{"compound": "FeSi-type AlPd", "system": "+2% biaxial strain in (001), no Poisson relaxation", "method": "GGA-PBEsol", "wavenumber of the lowest-lying optical phonon at the Brillouin zone centre (negative if imaginary) [1/cm]": 117.9}
{"compound": "Mo3N2", "space_group": "R-3c", "method": "PET-OMat-S (machine-learned potential)", "wavenumber of the lowest-lying optical phonon at the Brillouin zone centre (negative if imaginary) [1/cm]": 127.6}
{"compound": "BaLa3Pd", "space_group": "Pm-3m", "method": "GGA-PBEsol", "wavenumber of the lowest-lying optical phonon at the Brillouin zone centre (negative if imaginary) [1/cm]": -42.94}
{"compound": "monoclinic ZnAg₂GeS₃Te", "space_group": "Cm", "method": "GGA-PBEsol", "wavenumber of the lowest-lying optical phonon at the Brillouin zone centre (negative if imaginary) [1/cm]": 43.14}
{"compound": "Nb2Pd", "space_group": "I4/mcm", "system": "on the lattice of Nb2Ni", "method": "GGA-PBEsol", "wavenumber of the lowest-lying optical phonon at the Brillouin zone centre (negative if imaginary) [1/cm]": 82.73}
{"compound": "SrSi2-type BaSi₂", "system": "[001] axis strained uniaxially by +1.5%", "method": "HSE", "wavenumber of the lowest-lying optical phonon at the Brillouin zone centre (negative if imaginary) [1/cm]": 55.80}
{"compound": "cubic AgPt₇", "space_group": "Fm3̄m", "method": "N12", "wavenumber of the lowest-lying optical phonon at the Brillouin zone centre (negative if imaginary) [1/cm]": 88.00}
{"compound": "rhombohedral AlB₄N₅", "space_group": "R3m", "system": "at 10 GPa", "method": "GGA-PBEsol", "wavenumber of the lowest-lying optical phonon at the Brillouin zone centre (negative if imaginary) [1/cm]": 170.1, "directionally averaged lattice thermal conductivity κL at 300 K [W/m·K]": 242.5, "lattice thermal conductivity κ⊥ (normal to c) at 300 K [W/m·K]": 320.0, "isotopically pure lattice thermal conductivity κ_pure at 300 K, averaged over x, y and z [W/m·K]": 298.6}